First-principles data

α-ZnP2O6 (space group C2/c), Zn vacancy (VZn) | HSE (remark: further charges may be stable) | transition level above valence band (+2/0): 1.30 eV | transition level below conduction band (+2/0): 5.78 eV | transition level above valence band (0/-2): 1.76 eV | transition level below conduction band (0/-2): 5.32 eV
rhombohedral LaAlO3 (space group R-3c), vacancy of Al next to interstitial H | PBE0 (remark: the host may rearrange around v_Al–H_i(0); a level of v_Al–H_i may be missing) | transition level above valence band (0/-2): 1.39 eV
wadsleyite (Mg2SiO4) (space group Imma), Cl-on-O substitution (ClO), 4e (0, 0.25, 0.78) | r2SCAN with HSE06 band edges (remark: further charges may be stable) | transition level above valence band (+1/0): 6.54 eV | transition level below conduction band (+1/0): 0.09 eV
CuAu-I ordered In0.5Ga0.5As (space group P-4m2), As-on-In antisite (AsIn) | HSE (remark: further charges may be stable) | transition level above valence band (+2/+1): 0.38 eV | transition level below conduction band (+2/+1): 0.33 eV | transition level above valence band (+1/0): 0.70 eV | transition level below conduction band (+1/0): 0.01 eV
ZnSnSbAs (space group Cc), Zn vacancy (VZn) | DD-RSH-CAM (remark: further charges may be stable) | transition level above valence band (0/-2): 0.11 eV | transition level below conduction band (0/-2): 0.47 eV
amorphous Si3N4, Cr on Si's site, mean over sites | r²SCAN (remark: the same calculation in HSE06 failed its lab check in oxides; a learned potential made the glass) | transition level above valence band (+1/0): 0.20 eV | transition level above valence band (+1/-1): 0.84 eV
Ba2Ga6O11 (space group Pnnm), Ba vacancy, site 4g at 0.03 0.15 0 | HSE (remark: further charges may be stable) | transition level above valence band (+2/0): 0.13 eV | transition level below conduction band (+2/0): 4.41 eV | transition level above valence band (0/-1): 0.46 eV | transition level below conduction band (0/-1): 4.08 eV
Cu2HgSiTeS3 (space group Cm), F-on-S substitution (FS), at (0.35, 0.28, 0.21) on the 4b Wyckoff position | DD-RSH-CAM (remark: further charges may be stable) | transition level above valence band (+1/-1): 1.27 eV | transition level below conduction band (+1/-1): 0.19 eV
Mg2HfO4 (space group C2/m), Nb-on-Hf substitution (NbHf) | r2SCAN with HSE06 band edges | transition level above valence band (+1/0): 3.74 eV | transition level below conduction band (+1/0): 1.75 eV | transition level below conduction band (0/-1): 0.43 eV
zinc-blende AlP (space group F-43m), Ti on Al's site | DD-RSH-CAM | transition level above valence band (+1/0): 0.93 eV | transition level below conduction band (+1/0): 1.58 eV | transition level above valence band (0/-1): 2.23 eV | transition level below conduction band (0/-1): 0.28 eV
Th2O(PO4)2 (space group Cmce), Gd on Th's site | r2SCAN with HSE06 band edges (remark: 4f levels left out) | transition level above valence band (0/-1): 1.42 eV | transition level below conduction band (0/-1): 5.53 eV
Ag2TiF6 (space group P42/mnm), Nb-on-Ti substitution (NbTi) | r2SCAN with HSE06 band edges (remark: further charges may be stable) | transition level above valence band (+1/0): 3.01 eV | transition level below conduction band (+1/0): 1.21 eV
stannite Cu2CdSnSe4 (space group I-42m), Sb-on-Sn substitution (SbSn) | HSE | transition level above valence band (+1/0): 0.53 eV | transition level below conduction band (+1/0): 0.08 eV
cubic antiperovskite Ca3BiN, native N interstitial (N_i) | HSE | transition level above valence band (+1/0): 0.39 eV | transition level below conduction band (+1/0): 0.66 eV | transition level above valence band (0/-1): 0.59 eV | transition level below conduction band (0/-1): 0.46 eV
CuNb13O33 (space group C2/m), Nb-on-Cu antisite (NbCu) | r2SCAN with HSE06 band edges (remark: further charges may be stable; By its imaginary polar vibration the perfect crystal would distort at 0 K, and these numbers are for the undistorted form) | transition level above valence band (+4/+3): 0.97 eV | transition level below conduction band (+4/+3): 1.01 eV | transition level below conduction band (+3/+2): 0.40 eV
Ba4Bi2O (space group I4mm), La on Ba's site, site 4b at 0 0.5 0.16 | r2SCAN+rVV10 with HSE06 band edges (remark: further charges may be stable) | transition level above valence band (+1/0): 1.06 eV
Ba4Ti3O10 (space group Fmm2), native O interstitial (O_i) | r2SCAN with HSE06 band edges | transition level above valence band (+2/0): 0.35 eV
2H-WSe2 (space group P63/mmc), B interstitial defect (B_i) | r2SCAN+rVV10 with HSE06 band edges (remark: further charges may be stable) | transition level above valence band (+1/0): 0.58 eV | transition level below conduction band (+1/0): 0.92 eV | transition level above valence band (0/-1): 0.81 eV | transition level below conduction band (0/-1): 0.69 eV
zinc-blende Ge0.5Si0.5, Ta-on-Ge substitution (TaGe) | DD-RSH-CAM | transition level above valence band (+1/0): 0.16 eV | transition level below conduction band (+1/0): 0.85 eV | transition level above valence band (0/-1): 0.52 eV | transition level below conduction band (0/-1): 0.49 eV
CuInTe2 (space group I-42d), In vacancy | HSE (remark: further charges may be stable) | transition level above valence band (-2/-3): 0.67 eV | transition level below conduction band (-2/-3): 0.36 eV
NaCuTiS3 (space group Pnma), Mg-on-Cu substitution (MgCu) | DD-RSH-CAM (remark: further charges may be stable) | transition level above valence band (+1/0): 0.64 eV | transition level below conduction band (+1/0): 0.59 eV
TlDySe2 (space group R-3m), Tl on Se's site | HSE (remark: further charges may be stable; 4f levels left out) | transition level above valence band (0/-1): 0.99 eV | transition level below conduction band (0/-1): 0.71 eV | transition level above valence band (-1/-2): 1.08 eV | transition level below conduction band (-1/-2): 0.62 eV | transition level above valence band (-2/-3): 1.28 eV | transition level below conduction band (-2/-3): 0.42 eV
In2TeO6 (space group P321), Cr-on-In substitution (CrIn), Wyck. 3f, x/a = 0.71, y/b = 0, z/c = 0.5 | DD-RSH-CAM (remark: further charges may be stable) | transition level above valence band (+2/+1): 0.58 eV
SrAu2O4 (space group I41/a), Au vacancy (VAu) | HSE (remark: further charges may be stable) | transition level above valence band (0/-1): 1.55 eV | transition level below conduction band (0/-1): 1.70 eV | transition level above valence band (-1/-3): 2.44 eV | transition level below conduction band (-1/-3): 0.81 eV
skutterudite CoP3, O-on-P substitution (OP) | HSE | transition level above valence band (0/-1): 0.00 eV | transition level below conduction band (0/-1): 0.19 eV
ordered Sn0.75Ge0.25O2 (space group Immm), N-on-O substitution (NO), 4h site at (0, 0.2, 0.5) | r2SCAN with HSE06 band edges | transition level above valence band (+3/+2): 0.45 eV
BaV8O21 (space group P-1), La-on-Ba substitution (La_Ba) | r2SCAN with HSE06 band edges (remark: further charges may be stable) | transition level above valence band (+1/0): 2.37 eV | transition level below conduction band (+1/0): 0.05 eV
CaCuSb (space group P63/mmc), Sb vacancy (VSb) | HSE (remark: further charges may be stable) | transition level above valence band (-1/-2): 0.20 eV | transition level below conduction band (-1/-2): 0.09 eV
Os2Si3 (space group Pbcn), Os vacancy, site 4c at 0 0.04 0.25 | HSE | transition level above valence band (+2/0): 0.89 eV | transition level below conduction band (+2/0): 0.54 eV | transition level above valence band (0/-2): 0.98 eV | transition level below conduction band (0/-2): 0.44 eV
beta-NaFeO2-type LiInSe2, native In interstitial (In_i) | r2SCAN+rVV10 with HSE06 band edges | transition level above valence band (+3/+1): 1.43 eV | transition level below conduction band (+3/+1): 1.23 eV
alpha-TiNBr, Al-on-Ti substitution (AlTi) | r2SCAN+rVV10 with HSE06 band edges | transition level above valence band (+3/-1): 0.45 eV | transition level below conduction band (+3/-1): 1.15 eV
Al4GeO8 (space group C2/m), Sb-on-Ge substitution (SbGe) | DD-RSH-CAM | transition level above valence band (+1/-1): 6.35 eV | transition level below conduction band (+1/-1): 1.79 eV